First-principles data

According to r2SCAN, the Cu-C pair (Cu on Co's site and interstitial C) in Co (space group Fm-3m) (108-site supercell, 1.93 Å apart, sharing 4 host neighbours, C beside 5 Co) has a shortest carbon-cobalt distance of 1.83 Å.